1. CaS2 (space group Pa-3): r²SCAN+D3(BJ) hole conductivity effective mass (directional harmonic mean) 1.074 m0, isotropic shear modulus μ (Hill approximation) 17.81 GPa, E<sub>Hill</sub> 47.89 GPa, total-energy difference E − E_Pna21 0.020 meV atom⁻¹, ν (Hill average) 0.345
2. LiCN (space group Pnma), +3.6% shear strain between [001] and [010]: TM (remark: doubtful) hole conductivity effective mass (directional harmonic mean) 5.248 m0
3. KPH (space group P1), under uniaxial strain of -1.5% in the [100] direction: DFT-PBEsol (remark: doubtful) hole conductivity effective mass (directional harmonic mean) 1.578 m0
4. Cs<sub>4</sub>RbAuO<sub>2</sub>Te (space group P4/mmm): TASK (remark: doubtful) hole conductivity effective mass (directional harmonic mean) 2.129 m0
5. Bi<sub>2</sub>SiN<sub>2</sub>O<sub>2</sub> (space group P-3m1), constrained to the Bi<sub>2</sub>CN<sub>2</sub>O<sub>2</sub> lattice: DFT (LDA) (remark: doubtful: the gap is so narrow that the bands may be inverted) hole conductivity effective mass (directional harmonic mean) 0.897 m0
6. Sr<sub>3</sub>PbO<sub>4</sub> (space group Pm-3m): TM hole conductivity effective mass (directional harmonic mean) 0.166 m0
7. HgZn6Se7 (space group R3m): r²SCAN+SOC hole conductivity effective mass (directional harmonic mean) 0.316 m0
8. SrMg3PbN4 (space group Cm, monoclinic), uniaxial [001] strain of -1.5%: DFT-PBEsol (remark: doubtful) hole conductivity effective mass (directional harmonic mean) 1.648 m0